Simulation summary

Within ωB97M-V/SMD//B3LYP-D4, the aqueous oxidation of the Si-Sb bond of SiH2(OH)-SbH2 (a cluster model of antimony-doped silicon) by ClO⁻ (3 further explicit waters, etchant at 1 mol/L, one-step oxidation) (remark: this method missed its lab check) is found to have a Gibbs free energy of the reactant complex relative to the separated reactants at 25 °C of 21.0 kJ mol⁻¹, a Gibbs energy of the transition state relative to the separated reactants (Si-O forms, Sb-O forms, Si-Sb breaks and O-Cl breaks, 25 °C) of 35.6 kJ/mol and a free energy of the product complex with respect to the isolated reactants at 25 °C of -386.5 kJ mol⁻¹. Within PBE0-D3(BJ)/SMD//B3LYP-D4, the aqueous Ti(OH)2F-OTi(OH)3 + F⁻ reaction (Ti–O cleavage, TiO2 cluster model) (3 further explicit waters, etchant at 1 mol/L, a path on which the metal first binds the new group) (remark: this method missed its lab check; includes the metal's uptake of water; the metal may hold too few waters; forms with a further bridge, which can be much lower, were left out) is found to have a Gibbs free energy of the reactant complex relative to the separated reactants at 25 °C of 1.1 kJ mol⁻¹, a ΔG‡(TS1) vs. separated reactants (Ti–F formation, 25 °C) of 19.3 kJ mol⁻¹ and a Gibbs free energy of the second intermediate (bond intact, new non-water ligand on the metal) relative to the separated reactants at 25 °C of -2.8 kJ mol⁻¹. Within PBE0-D3(BJ)/SMD//B3LYP-D4, the aqueous cleavage of the Hf-O bond of Hf(OH)3-OHf(OH)3 (a cluster model of HfO2) by HF2⁻ (3 further explicit waters, etchant at 1 mol/L, a path on which the metal first binds the new group) (remark: this method missed its lab check; includes the metal's uptake of water; the metal may hold too few waters; forms with a further bridge, which can be much lower, were left out) is found to have a Gibbs free energy of the reactant complex relative to the separated reactants at 25 °C of -65.6 kJ mol⁻¹, a ΔG at 25 °C from the separated reactants to the first transition state (Hf–F bond formation with hydrogen transfer) of -51.1 kJ mol⁻¹, a relative free energy ΔG of IM1 at 25 °C (bond still intact, new ligand other than water at the metal centre, separated reactants taken as zero) of -112.7 kJ mol⁻¹, a Gibbs energy of the Hf–F bond-forming transition state (TS2) at 25 °C measured from the reactants at infinite separation of -75.8 kJ mol⁻¹, a Gibbs free energy of the second intermediate (bond intact, new non-water ligand on the metal) relative to the separated reactants at 25 °C of -149.3 kJ mol⁻¹ and a free energy of the third transition state (Hf-O bond breaking) with respect to the isolated reactants at 25 °C of -93.9 kJ mol⁻¹. Within ωB97M-V/SMD//B3LYP-D4, the wet-etch step in which aqueous OH⁻ breaks the Ti-O bond of the TiO2 cluster model Ti(OH)2F-OTi(OH)3 (3 further explicit waters, etchant at 1 mol/L, hydrolysis) (remark: this method missed its lab check; includes the metal's uptake of water; the metal may hold too few waters; forms with a further bridge, which can be much lower, were left out) is found to have a Gibbs free energy of the reactant complex relative to the separated reactants at 25 °C of -54.3 kJ mol⁻¹ and a Gibbs energy of the activated complex for titanium–oxygen bond rupture minus that of the isolated reactants at 25 °C of -18.4 kJ mol⁻¹. the NH3-aided Si-O hydrolysis step of Si(OH)2-O within the SiO2-model ring Si(OH)2O(SiH2O)3, in water (3 further explicit waters, etchant at 1 mol/L, associative path) was studied in r²SCAN-D4/SMD//B3LYP-D4 (remark: this method missed its lab check), where its Gibbs free energy of the reactant complex relative to the separated reactants at 25 °C equals 0.8 kJ mol⁻¹, its ΔG at 25 °C from the separated reactants to the first transition state (Si–O bond formation with hydrogen transfer) equals 40.4 kJ mol⁻¹, its Gibbs free energy change for forming the intermediate adduct from the separated reactants at 25 °C equals 32.4 kJ mol⁻¹, its G_rel(TS2) at 25 °C (Si–O bond rupture, isolated reactants = 0) equals 54.2 kJ mol⁻¹ and its free energy of the product complex with respect to the isolated reactants at 25 °C equals -3.5 kJ mol⁻¹. the Si–H bond of Si(CH3)3–H, a cluster model of hydrogen-rich SiC or SiCO, cleaved by OH⁻ in water (3 further explicit waters, etchant at 1 mol/L, associative path) was studied in ωB97M-V/SMD//B3LYP-D4 (remark: this method missed its lab check), where its Gibbs free energy of the reactant complex relative to the separated reactants at 25 °C equals 31.9 kJ mol⁻¹, its ΔG‡(TS1) vs. separated reactants (Si–O formation, 25 °C) equals 80.4 kJ mol⁻¹, its relative Gibbs energy of intermediate 1 (adduct, 25 °C, separated reactants = 0) equals 70.7 kJ mol⁻¹, its G_rel(TS2) at 25 °C (Si–H bond rupture, isolated reactants = 0) equals 78.3 kJ mol⁻¹, its relative Gibbs energy ΔG of INT2 (bond cleaved, incoming group bound to the central atom, 25 °C, separated reactants as zero) equals 31.0 kJ mol⁻¹ and its free energy of the product complex with respect to the isolated reactants at 25 °C equals -71.3 kJ mol⁻¹. Within PBE0-D3(BJ)/SMD//B3LYP-D4, the aqueous cleavage of the Si-Ge bond of SiH3-GeH3 (a cluster model of SiGe) by water (helped by NH3) (3 further explicit waters, etchant at 1 mol/L, direct path with no adduct) (remark: this method missed its lab check) is found to have a Gibbs free energy of the reactant complex relative to the separated reactants at 25 °C of 27.2 kJ mol⁻¹, a ΔG(separated reactants → TS1) at 25 °C for Si–Ge cleavage with Si–O formation and H transfer of 66.0 kJ mol⁻¹, a ΔG of the intermediate vs. separated reactants (bond broken, new group bound to the center, 25 °C) of 45.6 kJ mol⁻¹, a Gibbs free energy of the second transition state (H transfer) relative to the separated reactants at 25 °C of 45.8 kJ mol⁻¹ and a free energy of the product complex with respect to the isolated reactants at 25 °C of -26.3 kJ mol⁻¹. Within LC-ωPBE-D3(BJ)/SMD//B3LYP-D4, the aqueous cleavage of the Hf-O bond of Hf(OH)3-OHf(OH)3 (a cluster model of HfO2) by F⁻ (3 further explicit waters, etchant at 1 mol/L, a path on which the metal first binds the new group) (remark: this method missed its lab check; includes the metal's uptake of water; the metal may hold too few waters; forms with a further bridge, which can be much lower, were left out) is found to have a Gibbs free energy of the reactant complex relative to the separated reactants at 25 °C of -61.6 kJ mol⁻¹, a ΔG‡(TS1) vs. separated reactants (Hf–F formation, 25 °C) of -55.0 kJ mol⁻¹, a G(intermediate) − G(separated reactants) at 25 °C (bond intact, new non-aqua ligand on the metal) of -127.9 kJ mol⁻¹, a G_rel(TS2) at 25 °C (Hf–O bond rupture, isolated reactants = 0) of -68.4 kJ mol⁻¹ and a free energy of the product complex with respect to the isolated reactants at 25 °C of -75.0 kJ mol⁻¹.